First-principles data

monoclinic MgPb(001) surface (C2/m, #12), 16.1 Å slab by RPBE => work function Φ 3.80 eV
monoclinic NiFe(100) surface (C2/m, #12), 16.2 Å slab by DFT (PBE) => work function Φ 4.88 eV
NiCuSi (F-43m), (110) surface, 5.7 Å film by revPBE => work function Φ 4.23 eV
orthorhombic HfTiN(100) surface (Pmn2<sub>1</sub>, #31), 4.7 Å slab by PW91 => work function Φ 2.99 eV